| formula | space group | case | method | remark | smallest-magnitude principal value of the ²⁷Al hyperfine tensor [MHz] | aluminum-27 A-tensor principal value ranked second by magnitude [MHz] | aluminum-27 A-tensor principal value with the largest magnitude [MHz] |
|---|---|---|---|---|---|---|---|
| wurtzite AlN | P63mc | Be on Al's site next to Zn on Al's site, charge -1, spin 1/2, about Cs symmetry, nucleus: Al with 4 N at 1.87 to 1.90 Å, 1.9 Å from the atom with the most spin, mean of 2 alike | HSE06 | the isotropic part lacks core polarization | -23.7 | -26.3 | -26.7 |